Calculated properties

- MgO [Fm-3m, #225], nitrogen substituting for oxygen (N_O), charge +1, spin 1, about D3d symmetry, nucleus: N with 6 Mg at 2.22 Å, part of the defect and with the most spin: PBEsol on HSE06 geometries isotropic hyperfine parameter A_iso of ¹⁴N 9.74 MHz, dipolar hyperfine coupling T of ¹⁴N (A∥ = A_iso + 2T) -15.3 MHz, ¹⁴N nuclear quadrupole coupling constant -5.91 MHz, Voronoi spin population of the atom 1.283 electrons
- α-Ga2O3 [R-3c, #167], molybdenum substituting for gallium (Mo_Ga), charge state +3, free-carrier scattering neglected, defect concentration 1 × 10²⁰ cm⁻³, directionally averaged: HSE06 (partly with r2SCAN force constants) + T-matrix and Boltzmann transport (remark: the same calculation in r2SCAN missed its lab check on dopants that give free carriers; the defect's scattering is probably a little low; the change in the bonds probably reaches beyond the atoms calculated) κL (300 K, boundary MFP 20 nm) 4.96 W/(m K), κL (300 K, boundary MFP 100 nm) 7.20 W/(m K), κL (300 K, boundary MFP 1000 nm) 10.3 W/(m K)
- gaseous WO2(OH)2, name: dihydroxodioxotungsten: PBE0-D3(BJ)//ωB97X-D3(BJ) (remark: not checked against measurements) ionization energy without geometry relaxation 11.07 eV, adiabatic ionisation energy 10.55 eV, EA (adiabatic) 0.99 eV, vertical detachment energy (VDE) of the anion 2.44 eV
- reaction Ti(CH3)Cl3(g) + 7/2 SiH4(g) → TiSi2(s) + 3/2 SiCl2(g) + 13/2 H2(g) + CH4(g): ωB97M(2) with measured sublimation enthalpies and rev-vdW-DF2's formation energy of the solid (remark: the same calculation in ωB97M-V missed its lab check) reaction enthalpy at 298 K 0.29 eV
- Zn segregated at the Σ7 (21-30)[0001] symmetric tilt grain boundary in hcp Ru, 1 solute atom per 0.61 nm²: DFT-r2SCAN (remark: not checked against measurements; the host has moments that may be an artifact) free-surface segregation energy, ΔE_seg^FS, relative to substitutional solute in bulk Ru, for the lowest-energy site on either fracture surface (negative = segregation favored) -1.80 eV
- hydroxylated monoclinic-phase ZrO2 (-111), bridging OH site density 4.5 per nm², reaction O-Zr(NMe2)3* → O-Zr(NMe2)(NMeCH2)* + HNMe2 (hydrogen transfer between ligands; following O-H* + Zr(NMe2)4 → O-Zr(NMe2)3* + HNMe2; the grafted Zr is bonded to two O of the surface), surface supercell of 1.33 nm²: RPBE//r2SCAN+rVV10 (remark: not checked against measurements) activation energy barrier (Ea) 1.53 eV, reverse barrier from the adsorbed products 0.61 eV, overall energy barrier including desorption (largest rise from any state to a later one) 1.53 eV
- SH on Se's site in free-standing monolayer 2H-WSe2: DFT-HSE06 (remark: the spin is unsure; such sites, shapes and spins missed their lab check) total magnetic moment (spin only) in charge state -1 0.0 μB
- AlClI2 adsorbed on Al/Co-terminated CoAl(110): detailed balance with unit sticking on rev-vdW-DF2 (remark: this method missed its lab check on binding energies; an adsorbate has partly split; some starts fell apart, so it may be short-lived) log10(k_des/s⁻¹) at 200 °C -19.1, log10(k_des/s⁻¹) at 300 °C -12.8, log10(k_des/s⁻¹) at 400 °C -8.3
- AlH2Cp adsorbed on Al-terminated Al3Ti(110): detailed balance with unit sticking on optB88-vdW//rev-vdW-DF2 (remark: the same calculation in rev-vdW-DF2 missed its lab check on binding energies) log10(k_des/s⁻¹) at 200 °C -4.6, log10(k_des/s⁻¹) at 300 °C -0.6, log10(k_des/s⁻¹) at 400 °C 2.1
- dangling bond on an N atom bonded to three Ga, near Si3N4/polar-GaN interfaces, 1.0 Å into the GaN from interface 2, the N face, (000-1), of GaN against Si3N4, total charge 0, reaction: among the atoms of N• + H2, a step that breaks N-Si and forms N-H and Si-N: HISS (remark: one path at one site in one model; a more direct path may be much lower; the dangling bond's spin starts on another atom; not checked against measurements) transition-state energy relative to the isolated neutral dangling bond and gas-phase H2 0.71 eV
- alpha-quartz SiO2 [P3_221, #154], phosphorus substituting for oxygen (P_O), charge +1, spin 1, about C1 symmetry, nucleus: Si with 3 O at 1.59 Å and 1 P at 2.23 Å, 2.23 Å from the atom with the most spin: DD-PBE0 on HSE06 geometries (remark: the ground state is unsure) Voronoi spin population of the atom 0.053 electrons
- Be and Si co-doped wurtzite AlN (8.33% and 8.33% of cation sites, respectively), zero stress, one Al40Be4Si4N48 special quasirandom structure (SQS): r2SCAN+rVV10 (remark: not checked against measurements) a-axis lattice constant 3.071 Å, cell parameter c 4.922 Å